Computed values

With HSE06+D3, we obtain for Ge2P2Se6 (R-3, No. 148) a formation energy from the elements of -0.2 eV per atom.
Calculations on Ni5BeGa2B2 (P4/mbm, No. 127) with DFT-r2SCAN yield a formation energy from the elements of -0.2 eV per atom.
Calculations on RbKAgSeCl (P63mc, No. 186) with r2SCAN+rVV10 yield a formation energy from the elements of -1.4 eV per atom.
With DFT-r2SCAN, we obtain for Ca21HgSn6Te28 (R-3, No. 148) a formation energy from the elements of -1.5 eV per atom.
Calculations on Pb2MgTeO6 (R3) with DFT-r2SCAN yield a formation energy from the elements of -1.6 eV per atom.
Calculations on Na4Fe3Ge3O12Cl (P-43n) with r2SCAN+U+rVV10 yield a formation energy from the elements of -1.9 eV per atom.
Calculations on Ni2PdTe2 (P21/m, No. 11) with DFT-r2SCAN yield a formation energy from the elements of -0.2 eV per atom.
Calculations on Lu12Zr11PO41N (P1) with DFT-r2SCAN yield a formation energy from the elements of -3.6 eV per atom.
With DFT-r2SCAN, we obtain for orthorhombic Gd2TiO5 a formation energy from the elements of -3.7 eV per atom.
In the lab, GeTe (R3m) shows a formation enthalpy of -32.64 kJ/mol (298 K). Calculations on α-germanium telluride with r2SCAN+rVV10 yield a formation energy from the elements of 0.0 eV per atom.
With r2SCAN+U, we obtain for MgV2Si4O10(OH)F (P-1, No. 2) a formation energy from the elements of -2.9 eV per atom.
With DFT-r2SCAN, we obtain for Sr8La4Cu3O6N6 (Immm, No. 71) a formation energy from the elements of -1.9 eV per atom.
Calculations on Th2Pd6B (Fm-3m, No. 225) with DFT-r2SCAN yield a formation energy from the elements of -0.7 eV per atom.
Calculations on Sr3InN3 (P63/m) with r2SCANh yield a formation energy from the elements of -0.6 eV per atom.
With DFT-HSE06, we obtain for NaLuI4 (P2/c, No. 13) a formation energy from the elements of -1.5 eV per atom.
Calculations on (NH4)8IrO4(IO4)7 (P-4) with HSE06+D3 yield a formation energy from the elements of -0.4 eV per atom.